## MnPtCoSn (F-43m)
TPSS results
net moment: 1.44 μB per atom

## Zn2HgS2Te (I-4m2)
AM05 results
hole mass (harmonic mean over directions): 0.167 m_e

## Li4Sr4Bi3Sb (I4mm), -0.75% uniaxial strain along [100]
DFT (PBEsol) results
remark: doubtful
mean electron mass: 0.14 electron masses

## Cd2GeSiP4 (I-4)
SevenNet-l3i5 (machine-learned potential) results
energy of formation: -0.17 eV per atom

## Ti3Nb4N7 (R-3m)
PET-OMat-S (machine-learned potential) results
volume: 10.4 Å³ per atom

## CdHg3S4 (R3m), ε_[11-20] = -2.4%, uniaxial
Stillinger-Weber (force field) results
volume: 24.8 Å³ per atom

## CsRbPb2Br6 (P4/mmm), shear strain of +1.2% between the [110] and [001] directions
hybrid DFT (HSE06) results
theoretical smallest direct gap: 2.293 eV
energy relative to the unstrained cell: 0.078 meV/atom
shear stress: 0.050 GPa

## OsRhPtNi (Pmmm), using the FeRhPtNi cell parameters
OFR2 results
net moment: 0.00 μB per atom